{"compound": "HF adsorbed on clean Ge(100)-p(2×2) with tilted dimers, 0.8 molecules nm⁻²", "system": "in-plane supercell area: 1.28 nm2", "method": "r2SCAN+rVV10", "mean Bader charge (added H bonded to 1 Ge) [e]": -0.29, "mean H-Ge bond length (added H bonded to 1 Ge) [Å]": 1.537}
{"compound": "HCl-dosed hydroxylated m-HfO₂(001), 7.6 bridging OH/nm² before dosing and 5.7 HCl/nm² adsorbed", "system": "in-plane supercell area: 1.05 nm2", "method": "r2SCAN+rVV10", "remark": "a rebuilt layer, which a real surface needn't reach", "mean Bader charge (added Cl held by hydrogen bonds alone) [e]": -0.72}
{"compound": "Si(111):Cl with one Cl on every top-layer Si atom, plus 10.4 adsorbed Cl per nm²", "system": "in-plane supercell area: 1.15 nm2", "method": "r2SCAN+rVV10", "remark": "a rebuilt layer, which a real surface needn't reach", "mean Bader charge (added Cl bonded to 1 Si) [e]": -0.76, "mean Cl-Si bond length (added Cl bonded to 1 Si) [Å]": 2.060}
{"compound": "α-cristobalite SiO2(101) with 4.9 single silanols per nm², after adsorbing 4.9 HCl per nm²", "system": "1.63 nm² cell", "method": "r2SCAN+rVV10", "mean Bader charge (added H bonded to 1 Cl) [e]": 0.38, "mean H-Cl bond length (added H bonded to 1 Cl) [Å]": 1.344}
{"compound": "a rearranged form of fluorinated rutile TiO2(110), with terminal F and bridging F, after adsorbing 5.2 HF per nm²", "system": "1.15 nm² cell", "method": "r2SCAN+rVV10", "remark": "a rebuilt layer, which a real surface needn't reach; sensitive to the slab's thickness", "mean Bader charge (added F bonded to 1 Ti) [e]": -0.61, "mean F-Ti bond length (added F bonded to 1 Ti) [Å]": 1.769}
{"compound": "hydroxylated bixbyite In2O3(111), with 3.4 bridging OH per nm², after replacing 0.6 OH per nm² by Br", "system": "1.78 nm² cell", "method": "r2SCAN+rVV10", "mean Bader charge (added Br bonded to 2 In) [e]": -0.64, "mean Br-In bond length (added Br bonded to 2 In) [Å]": 2.858}